{"formula": "α-cristobalite SiO₂(101) slab terminated by 4.9 single Si–OH groups per nm² of surface", "case": "etch step (*O)3Si(OCH3) + HF(g) + H2O(g) → (*O)2SiF(OCH3) + *OH + H2O(g) (HF breaking the Si-O back bond, with H2O as the proton's relay), simulation box with 1.63 nm² in-plane area", "xc": "r2SCAN+rVV10", "remark": "this method missed its lab check on barriers", "barrier height ΔE‡ above the adsorbed pre-reaction complex [eV]": 1.07, "ΔE‡ measured from the separated reactants [eV]": -0.35}
{"formula": "H-terminated Si(111) with one H per top-layer Si atom", "case": "etch step (*Si)GeH2F + HF(g) → *SiH + GeH2F2(g) (HF breaking the last Ge-Si back bond), periodic surface cell, 1.15 nm² in area", "xc": "rev-vdW-DF2//r2SCAN+rVV10", "remark": "r2SCAN+rVV10 missed its lab check on barriers", "barrier height measured from the adsorbed state [eV]": 1.71, "energy of the TS referenced to the separated reactants [eV]": 1.33, "barrier for the reverse step, starting from the adsorbed products [eV]": 1.58}
{"formula": "amorphous WO3 with 4.1 OH per nm² (a model of tungsten's native oxide)", "case": "reaction OH* + EtOH → OEt* + H2O (EtOH = ethanol), 1.46 nm² cell", "xc": "rev-vdW-DF2//r2SCAN+rVV10", "remark": "r2SCAN+rVV10 missed its lab check on barriers; one patch of a glass that a learned potential made", "barrier height measured from the adsorbed state [eV]": 1.37, "transition-state energy referenced to the reactants at infinite separation [eV]": 0.49}
{"formula": "H-terminated 4H-SiC(0001̄) with bilayer steps", "case": "reaction CH3(g) + H* → CH4(g) (abstraction by a radical) at a surface Si atom at a step's edge, slab model with a 2.62 nm² lateral cell", "xc": "ωB97M-V//r2SCAN+rVV10 with a CCSD(T) cluster correction", "remark": "r2SCAN+rVV10 missed its lab check on barriers", "ΔE‡ (from the adsorbed state) [eV]": 0.35, "apparent barrier referenced to separated reactants [eV]": 0.21, "ΔE‡_rev (adsorbed products) [eV]": 1.12, "ΔE‡_overall, largest rise from any state to a subsequent one, desorption step included [eV]": 0.35}
{"formula": "β-Si₃N₄(0001) surface with 6.0 NH₂ and 6.0 NH groups per nm²", "case": "etch step (*N)2(*NH)SiF + CH2F2(g) → (*N)2SiF2 + *NH(CH2F) (CH2F2 breaking the Si-N back bond (to *NH)), periodic surface cell, 1.50 nm² in area", "xc": "r2SCAN+rVV10", "remark": "this method missed its lab check on barriers", "barrier height measured from the adsorbed state [eV]": 3.84, "energy of the TS referenced to the separated reactants [eV]": 3.54, "largest cumulative energy rise between any state and a later one on the reaction pathway [eV]": 3.84}
{"formula": "hydroxylated monoclinic HfO₂(1̄11) surface with terminal and bridging OH densities of 2.3 and 2.3 nm⁻², respectively", "case": "reaction O-H* + (O)2Hf(NMe2)2* → (O)3Hf(NMe2)* + HNMe2 (later ligand exchange; following O-H* + Hf(NMe2)4 → O-Hf(NMe2)3* + HNMe2 and then O-H* + O-Hf(NMe2)3* → (O)2Hf(NMe2)2* + HNMe2; the grafted Hf is bonded to four O of the surface), slab model with a 1.31 nm² lateral cell", "xc": "ωB97M-V//r2SCAN+rVV10", "remark": "r2SCAN+rVV10 missed its lab check on barriers; may be largely strain", "Ea (relative to the path's starting point) [eV]": 0.90, "ΔE‡_rev (adsorbed products) [eV]": 0.65, "ΔE‡_overall, largest rise from any state to a subsequent one, desorption step included [eV]": 2.09}
{"formula": "bare TiN(100)", "case": "reaction AlMe3 → C3H8Al* + H* (by C-H scission, on the surface's metal atoms; AlMe3 = trimethylaluminium), 1.16 nm² cell", "xc": "optB88-vdW//r2SCAN+rVV10", "remark": "r2SCAN+rVV10 missed its lab check on barriers", "barrier height measured from the adsorbed state [eV]": 1.89, "transition-state energy referenced to the reactants at infinite separation [eV]": -0.01}
{"formula": "clean germanium (100) surface with buckled dimers in a p(2×2) arrangement", "case": "etch step CH2F2(g) → CH2F (on 1 Ge) + F (on 1 Ge) (CH2F2 breaking its C-F bond), simulation box with 1.28 nm² in-plane area", "xc": "rev-vdW-DF2//r2SCAN+rVV10", "remark": "not checked against measurements", "barrier height ΔE‡ above the adsorbed pre-reaction complex [eV]": 0.70, "ΔE‡ measured from the separated reactants [eV]": 0.45, "backward barrier [eV]": 1.81, "overall forward barrier (maximum energy rise between any two states in reaction order) [eV]": 0.70}
{"formula": "amorphous Al2O3 with 7.2 F per nm²", "case": "ligand transfer F* + SiCl4 → Cl* + SiFCl3, which hands Cl to a top Al atom (originally bonded to 2 O and 2 F), 1.11 nm² cell", "xc": "r2SCAN+rVV10", "remark": "this method missed its lab check on barriers; one patch of a glass that a learned potential made; the surface is metastable, as it has a lower form", "barrier height measured from the adsorbed state [eV]": 0.65, "energy of the TS referenced to the separated reactants [eV]": 0.12, "barrier for the reverse step, starting from the adsorbed products [eV]": 0.78, "max_(i<j) (Ej − Ei) along the reaction path, including desorption [eV]": 0.65}
{"formula": "pristine W(110)", "case": "reaction OctSH → C8H17S* + H* (by C-H scission; OctSH = 1-octanethiol), 1.48 nm² of surface per supercell", "xc": "RPBE//r2SCAN+rVV10", "remark": "r2SCAN+rVV10 missed its lab check on barriers; crowded by its periodic images", "barrier height measured from the adsorbed state [eV]": 1.11, "transition-state energy referenced to the reactants at infinite separation [eV]": 0.80}
{"formula": "bare silicon (001) wafer surface, 2×1 reconstructed", "case": "reaction AsH3(g) → AsH2* + H* (dissociative adsorption) at neighbouring atoms of two dimers in one row (bare Ge and bare Ge), slab model with a 2.36 nm² lateral cell", "xc": "rev-vdW-DF2//r2SCAN+rVV10", "remark": "r2SCAN+rVV10 missed its lab check on barriers; a state with two lone dangling bonds may have a lower, spin-polarized form", "ΔE‡ (from the adsorbed state) [eV]": 0.45, "apparent barrier referenced to separated reactants [eV]": -0.25, "reverse activation barrier Ea(rev) [eV]": 0.99}
{"formula": "amorphous TiO₂ with 4.1 OH per 100 Å² of surface", "case": "reaction O-H* + Ru(C6H6)(chd) → O-Ru(chd)(C6H6·H)* (Ru(C6H6)(chd) = (benzene)(1,3-cyclohexadiene)ruthenium), 1.46 nm² of surface per supercell", "xc": "optB88-vdW//r2SCAN+rVV10", "remark": "r2SCAN+rVV10 missed its lab check on barriers; a lower path may exist; one patch of a glass that a learned potential made", "barrier height measured from the adsorbed state [eV]": 1.21, "transition-state energy referenced to the reactants at infinite separation [eV]": -0.07}
{"formula": "amorphous SiCN:H with a hydrogen content of 39 at.% (simulation cell Si₃₆N₂₂C₂₈H₅₄)", "case": "reaction Si-H + NH3 → Si-NH2 + H2 of one molecule with one Si-H bond, 3-bond average, typical sites", "xc": "r2SCAN on r2SCAN+rVV10 geometries", "remark": "barely checked against measurements; the glass is a bond-switching model; probably about 0.2 eV too low, to judge by coupled cluster on molecules", "Ea (from the molecule's lowest state next to the bond) [eV]": 2.00}